1. bare TiN(100) surface, ordered monolayer of the phosphonic acid C11H23O3P (R-PO(OH)2 → RPO3H* + ½ H2, R = undec-10-enyl), 3.74 molecules per nm², 1 per cell: r2SCAN+rVV10 on rev-vdW-DF2 geometries (remark: not checked against measurements) reaction energy per molecule (from the uncoated surface and the gas, negative if favourable) -4.24 eV, work function of the uncoated surface 2.80 eV
2. clean iridium (111) surface, ordered monolayer of the thiol C11H25NS (R-SH → RS* + ½ H2, R = 11-aminoundecyl), 3.93 molecules per nm², 1 per cell: rev-vdW-DF2 (remark: not checked against measurements; a thicker slab probably binds a little more strongly) reaction energy per molecule (from the uncoated surface and the gas, negative if favourable) -2.75 eV, reaction energy per area (from the uncoated surface and the gas, negative if favourable) -10.8 eV/nm²
3. bare α-Al2O3(1-102), ordered monolayer of the sulfonic acid C6H6O3S (R-SO3H → RSO3* + H*, R = phenyl, H* on a surface anion), 2.74 molecules per nm², 2 per cell: BEEF-vdW on rev-vdW-DF2 geometries (remark: not checked against measurements) reaction energy per molecule (from the uncoated surface and the gas, negative if favourable) -3.19 eV
4. bare Pt(111), ordered monolayer of the sulfonic acid C18H38O3S (R-SO3H → RSO3* + ½ H2, R = octadecyl), 3.75 molecules per nm², 1 per cell: r2SCAN+rVV10 on rev-vdW-DF2 geometries (remark: not checked against measurements) reaction energy per molecule (from the uncoated surface and the gas, negative if favourable) -2.11 eV, work function of the uncoated surface 5.84 eV
5. bare Al(111), ordered monolayer of the phosphonic acid C8H19O3P (R-PO(OH)2 → RPO3H* + ½ H2, R = octyl), 3.63 molecules per nm², 1 per cell: r2SCAN+rVV10 on rev-vdW-DF2 geometries (remark: not checked against measurements; a thicker slab binds a little more weakly) reaction energy per molecule (from the uncoated surface and the gas, negative if favourable) -3.10 eV
6. clean gold (111) surface, ordered monolayer of the phosphonic acid C4H11O3P (R-PO(OH)2 → RPO3* + H2, R = butyl), 3.92 molecules per nm², 2 per cell: r2SCAN+rVV10 on rev-vdW-DF2 geometries (remark: not checked against measurements; without the herringbone reconstruction) reaction energy per molecule (from the uncoated surface and the gas, negative if favourable) 0.89 eV, work function of the uncoated surface 5.30 eV
7. bare TiO2(110) in the rutile structure, ordered monolayer of the carboxylic acid C12H25NO2 (R-COOH → RCOO* + H*, R = 11-aminoundecyl, H* on a surface anion), 3.49 molecules per nm², 2 per cell: r2SCAN+rVV10 on rev-vdW-DF2 geometries (remark: not checked against measurements; sensitive to the slab's thickness; protons moved, so the layer isn't quite the equation's product) reaction energy per molecule (from the uncoated surface and the gas, negative if favourable) -2.79 eV
8. bare GaN(10-10) surface, ordered monolayer of the sulfonic acid C10H5F17O3S (R-SO3H → RSO3* + H*, R = 1H,1H,2H,2H-perfluorodecyl, H* on a surface anion), 2.03 molecules per nm², 1 per cell: rev-vdW-DF2 (remark: not checked against measurements) reaction energy per molecule (from the uncoated surface and the gas, negative if favourable) -4.45 eV, reaction energy per area (from the uncoated surface and the gas, negative if favourable) -9.0 eV/nm²
9. bare tetragonal SrTiO3(001), TiO2-ended, ordered monolayer of the phosphonic acid C10H6F17O3P (R-PO(OH)2 → RPO3H* + H*, R = 1H,1H,2H,2H-perfluorodecyl, H* on a surface anion), 2.2 molecules per nm², 2 per cell: optB88-vdW on rev-vdW-DF2 geometries (remark: not checked against measurements) reaction energy per molecule (from the uncoated surface and the gas, negative if favourable) -4.13 eV
10. bare wurtzite ZnO(10-10), ordered monolayer of the amine C18H39N (R-NH2 → RNH2*, R = octadecyl), 4.47 molecules per nm², 3 per cell: r2SCAN+rVV10 on rev-vdW-DF2 geometries (remark: not checked against measurements) reaction energy per molecule (from the uncoated surface and the gas, negative if favourable) -2.89 eV
11. clean nickel (111) surface, ordered monolayer of the amine C12H27N (R-NH2 → RNH2*, R = dodecyl), 5.5 molecules per nm², 2 per cell: BEEF-vdW on rev-vdW-DF2 geometries (remark: not checked against measurements) reaction energy per molecule (from the uncoated surface and the gas, negative if favourable) -1.04 eV, work function of the uncoated surface 5.28 eV
12. bare Ag(111), ordered monolayer of the sulfonic acid C12H26O3S (R-SO3H → RSO3* + ½ H2, R = dodecyl), 3.47 molecules per nm², 1 per cell: rev-vdW-DF2 (remark: not checked against measurements) reaction energy per molecule (from the uncoated surface and the gas, negative if favourable) -1.70 eV, reaction energy per area (from the uncoated surface and the gas, negative if favourable) -5.9 eV/nm², work function of the uncoated surface 4.81 eV
13. bare Nb(110), ordered monolayer of the phosphonic acid C18H39O3P (R-PO(OH)2 → RPO3H* + ½ H2, R = octadecyl), 3.72 molecules per nm², 2 per cell: rev-vdW-DF2 (remark: not checked against measurements) reaction energy per molecule (from the uncoated surface and the gas, negative if favourable) -4.59 eV, reaction energy per area (from the uncoated surface and the gas, negative if favourable) -17.1 eV/nm², work function of the uncoated surface 4.69 eV
14. bare NiAl(110), ordered monolayer of the thiol C12H10S (R-SH → RS* + ½ H2, R = biphenyl-4-yl), 3.46 molecules per nm², 2 per cell: r2SCAN+rVV10 on rev-vdW-DF2 geometries (remark: not checked against measurements) reaction energy per molecule (from the uncoated surface and the gas, negative if favourable) -1.89 eV, work function of the uncoated surface 4.88 eV
15. bare Ta(110), ordered monolayer of the phosphonic acid C4H11O3P (R-PO(OH)2 → RPO3* + H2, R = butyl), 4.35 molecules per nm², 1 per cell: BEEF-vdW on rev-vdW-DF2 geometries (remark: not checked against measurements) reaction energy per molecule (from the uncoated surface and the gas, negative if favourable) -3.78 eV, work function of the uncoated surface 5.01 eV
16. bare RuO2(110) surface, ordered monolayer of the carboxylic acid C7H6O2 (R-COOH → RCOO* + H*, R = phenyl, H* on a surface anion), 5.1 molecules per nm², 2 per cell: r2SCAN+rVV10 on rev-vdW-DF2 geometries (remark: not checked against measurements; r2SCAN+rVV10's magnetism here may be an artefact; not every molecule is bonded to the surface; protons moved, so the layer isn't quite the equation's product; without spin, though the layer may be magnetic) reaction energy per molecule (from the uncoated surface and the gas, negative if favourable) -2.28 eV
17. bare SnO2(110) in the rutile structure, ordered monolayer of the carboxylic acid C13H10O2 (R-COOH → RCOO* + H*, R = biphenyl-4-yl, H* on a surface anion), 2.33 molecules per nm², 1 per cell: rev-vdW-DF2 (remark: not checked against measurements; sensitive to the slab's thickness) reaction energy per molecule (from the uncoated surface and the gas, negative if favourable) -2.90 eV, reaction energy per area (from the uncoated surface and the gas, negative if favourable) -6.8 eV/nm²
18. clean copper (100) surface, ordered monolayer of the carboxylic acid C7HF5O2 (R-COOH → RCOO* + ½ H2, R = pentafluorophenyl), 3.16 molecules per nm², 2 per cell: BEEF-vdW on rev-vdW-DF2 geometries (remark: not checked against measurements) reaction energy per molecule (from the uncoated surface and the gas, negative if favourable) -1.07 eV, work function of the uncoated surface 4.73 eV